Calculated properties

When the vacancy-nitrogen pair (V_C–N_C) in 4H-SiC (No. 186) (lowest-energy structure taken separately for each charge) is calculated with DD-r2SCAN (remark: not checked against measurements), the minimum principal component of the elastic dipole tensor for q = 0 (positive = expansive) is -24.5 eV, the intermediate eigenvalue of the elastic dipole tensor in charge state 0 (positive for lattice expansion) is -3.1 eV and the largest principal value of the elastic dipole tensor in charge state 0 (positive for lattice expansion) is 15.9 eV.